Calculated properties

| formula | space group | case | theory | remark | isotropic hyperfine parameter a for ¹¹B [MHz] | b(¹¹B) (A∥ = a + 2b) [MHz] |
|---|---|---|---|---|---|---|
| cubic BN | F4̄3m | vanadium at the B position, charge 0, spin 1, about Td symmetry, nucleus: B with 4 N at 1.56 to 1.57 Å, 4.42 Å from the atom with the most spin, mean of 12 alike | hybrid DFT (HSE06) | in a test radical the isotropic part was over 25% off the all-electron value | -0.02 | 0.27 |